{"formula": "tetragonal ordered Ga0.2Al0.8Sb", "sg": "I-4m2", "case": "(100) surface, 8.7-Å-thick slab", "xc": "HSE", "computed energy band gap [eV]": 1.32, "observed": "Ga0.2Al0.8Sb (alloy, F-43m): band gap = 1.49 eV (300 K, cast ingot, p-type 8.6e17 to 2.8e18 cm-3, optical)"}
{"formula": "Sr3PdCu", "case": "(010)-oriented film, ≈8-Å-thick layer with the outermost Sr substituted by Ca, indices in the ordered crystal's lattice basis", "xc": "HSE", "computed energy band gap [eV]": 0.00}
{"formula": "tetragonal PtNi2CuAl4", "sg": "P4mm", "case": "(110) surface, 10.3-Å-thick slab", "xc": "HSE03", "computed energy band gap [eV]": 0.00}
{"formula": "triclinic TlHgInBr5Cl", "sg": "P1", "xc": "HSE", "computed energy band gap [eV]": 3.22}